First-principles data

According to r2SCAN+rVV10, RhNiTe4 in C2/m has a CIELAB lightness L* of 81, a CIELAB a* of 1, a CIE 1976 b* coordinate of 2 and a chroma (C*ab) of 2.

According to DFT-r2SCAN, ZrScCSe in P63mc has a CIELAB lightness L* of 69, a CIELAB a* of -5, a CIE 1976 b* coordinate of 0.00 and a chroma (C*ab) of 5.

According to DFT-r2SCAN, Pd4Ni2P3 in Amm2 has a CIELAB lightness L* of 76, a CIELAB a* of 1, a CIE 1976 b* coordinate of 6 and a chroma (C*ab) of 6.

At the DFT-r2SCAN level, LaZnIn4 in P21/m shows a CIELAB lightness L* of 85, a CIELAB a* of 0.00, a CIE 1976 b* coordinate of -1 and a chroma (C*ab) of 1.

At the DFT-r2SCAN level, SnYS in P4/nmm shows a CIELAB lightness L* of 69, a CIELAB a* of 13, a CIE 1976 b* coordinate of 8 and a chroma (C*ab) of 15.

According to DFT-r2SCAN, In4AuPtSr2 in Amm2 has a CIELAB lightness L* of 78, a CIELAB a* of -2, a CIE 1976 b* coordinate of -3 and a chroma (C*ab) of 4.

According to DFT-r2SCAN, Au5Li5Ge2 in R-3m has a CIELAB lightness L* of 78, a CIELAB a* of 3, a CIE 1976 b* coordinate of 6 and a chroma (C*ab) of 7.

At the DFT-r2SCAN level, In3Pd2Ba in Cmcm shows a CIELAB lightness L* of 78, a CIELAB a* of 0.00, a CIE 1976 b* coordinate of 4 and a chroma (C*ab) of 4.

According to r2SCAN+rVV10, iridium ditelluride in C2 has a CIELAB lightness L* of 74, a CIELAB a* of 1, a CIE 1976 b* coordinate of -3 and a chroma (C*ab) of 3.

According to DFT-r2SCAN, Sc4AuN3 in P63/mmc has a CIELAB lightness L* of 57, a CIELAB a* of 11, a CIE 1976 b* coordinate of 10 and a chroma (C*ab) of 15.

At the DFT-r2SCAN level, Pd6AuSn in C2/m shows a CIELAB lightness L* of 82, a CIELAB a* of 0.00, a CIE 1976 b* coordinate of 5 and a chroma (C*ab) of 5.

According to DFT-r2SCAN, InAg2GeS4 in I-4 has a CIELAB lightness L* of 57, a CIELAB a* of -8, a CIE 1976 b* coordinate of 4 and a chroma (C*ab) of 9.

At the DFT-r2SCAN level, AuNi2Ca2 in Immm shows a CIELAB lightness L* of 77, a CIELAB a* of -2, a CIE 1976 b* coordinate of 0.00 and a chroma (C*ab) of 2.

At the DFT-r2SCAN level, SnCu3 in R-3m shows a CIELAB lightness L* of 89, a CIELAB a* of -1, a CIE 1976 b* coordinate of 4 and a chroma (C*ab) of 4.

According to DFT-r2SCAN, Sr2RhTiO6 in Fm-3m has a CIELAB lightness L* of 52, a CIELAB a* of 1, a CIE 1976 b* coordinate of -8 and a chroma (C*ab) of 8.

At the DFT-r2SCAN level, Zr3Pd2PtIn3 in P-62m shows a CIELAB lightness L* of 79, a CIELAB a* of 0.00, a CIE 1976 b* coordinate of 6 and a chroma (C*ab) of 6.

According to DFT-r2SCAN, Sc3Cu8 in C2/m has a CIELAB lightness L* of 76, a CIELAB a* of 2, a CIE 1976 b* coordinate of 5 and a chroma (C*ab) of 6.

According to DFT-r2SCAN, PtNb6Sb in Pm-3 has a CIELAB lightness L* of 84, a CIELAB a* of 2, a CIE 1976 b* coordinate of 2 and a chroma (C*ab) of 3.

At the DFT-r2SCAN level, Mg4Rh2GeSi in P-6m2 shows a CIELAB lightness L* of 80, a CIELAB a* of -4, a CIE 1976 b* coordinate of 4 and a chroma (C*ab) of 5.

At the DFT-r2SCAN level, InAu2Ba2 in Cmmm shows a CIELAB lightness L* of 70, a CIELAB a* of 5, a CIE 1976 b* coordinate of -9 and a chroma (C*ab) of 11.

At the DFT-r2SCAN level, SnGa3Cu4Y2 in P-4m2 shows a CIELAB lightness L* of 77, a CIELAB a* of -1, a CIE 1976 b* coordinate of 5 and a chroma (C*ab) of 5.

According to DFT-r2SCAN, Al7Au3La in R-3c has a CIELAB lightness L* of 81, a CIELAB a* of 1, a CIE 1976 b* coordinate of 0.00 and a chroma (C*ab) of 1.

At the r2SCAN+rVV10 level, Pd2CoTe6 in P-31m shows a CIELAB lightness L* of 83, a CIELAB a* of 1, a CIE 1976 b* coordinate of 0.00 and a chroma (C*ab) of 1.

According to DFT-r2SCAN, Li6Sr3Pb5 in Immm has a CIELAB lightness L* of 74, a CIELAB a* of -1, a CIE 1976 b* coordinate of -2 and a chroma (C*ab) of 2.